- (1 0 0) ordered SrS0.8Se0.2 surface (C2/m), d_slab = 12.3 Å: PBEsol surface energy 1.18 J/m²
- (0 1 0) Ti5TaN6 surface (C2/m), d_slab = 4.5 Å: r2SCAN+D3(BJ)-ATM+SOC (remark: doubtful: it includes the strain energy of another functional's geometry) surface energy 3.17 J/m²